Simulation summary

Li-In-Sn compound Li₂InSn in Fm-3m by PBEsol => volume 19.0 Å³ per atom
SiO2 in Pccn by r²SCAN (remark: doubtful) => hole mass (harmonic mean over directions) 2.285 m_e